Calculated properties

## 4H-SiC (P63mc), As on Si's site next to a vacancy of Si, 4H polytype, charge -1, spin 1, on the quasi-cubic site of Si and the quasi-cubic site of Si, about C1 symmetry
HSE06 results
integrated spin density summed over all As sites: 0.00 electrons
integrated spin density summed over all C sites: 1.90 electrons
integrated spin density summed over all Si sites: 0.10 electrons

## quartz (SiO2) (P3221, #154), pair made of F on the O site and As on the Si site, charge +1, spin 1/2, about C1 symmetry
PBEsol on HSE06 geometries results
remark: this charge is never the stable one
integrated spin density summed over all As sites: 0.36 electrons
integrated spin density summed over all F sites: 0.00 electrons
integrated spin density summed over all O sites: 0.63 electrons
integrated spin density summed over all Si sites: 0.01 electrons

## zinc-blende GaAs, pair made of interstitial H and a Ga vacancy defect, charge 0, spin 1, about Cs symmetry
r2SCAN on HSE06 geometries results
remark: the ground state is unsure
integrated spin density summed over all As sites: 1.70 electrons
integrated spin density summed over all Ga sites: 0.27 electrons
integrated spin density summed over all H sites: 0.03 electrons

## β-Si3N4, As on the N site, charge +1, spin 1/2, on the N site with 3 Si at a mean 1.73 Å, about C3h symmetry
r2SCAN on HSE06 geometries results
remark: this charge is never the stable one
integrated spin density summed over all As sites: 0.60 electrons
integrated spin density summed over all N sites: 0.36 electrons
integrated spin density summed over all Si sites: 0.04 electrons

## monoclinic HfO2 (P21/c, #14), As on the Hf site, charge -2, spin 1/2, about C1 symmetry
PBEsol on HSE06 geometries results
remark: this charge is never the stable one
integrated spin density summed over all As sites: 0.54 electrons
integrated spin density summed over all Hf sites: 0.11 electrons
integrated spin density summed over all O sites: 0.35 electrons

## monoclinic Ga2O3, As on the O site, charge 0, spin 1/2, on the O site with 3 Ga at a mean 1.91 Å, about Cs symmetry
DD-PBE0 on HSE06 geometries results
remark: this charge is never the stable one
integrated spin density summed over all As sites: 0.61 electrons
integrated spin density summed over all Ga sites: 0.10 electrons
integrated spin density summed over all O sites: 0.29 electrons

## baddeleyite (ZrO2), As on the O site, charge +2, spin 1/2, on the O site with 3 Zr at a mean 2.09 Å, about C1 symmetry
HSE06 results
remark: this charge is never the stable one
integrated spin density summed over all As sites: 0.52 electrons
integrated spin density summed over all O sites: 0.32 electrons
integrated spin density summed over all Zr sites: 0.17 electrons

## diamond cubic Si, pair made of a substitutional Zn impurity and a substitutional As impurity, charge 0, spin 1/2, about Cs symmetry
PBEsol on HSE06 geometries results
integrated spin density summed over all As sites: 0.01 electrons
integrated spin density summed over all Si sites: 0.91 electrons
integrated spin density summed over all Zn sites: 0.09 electrons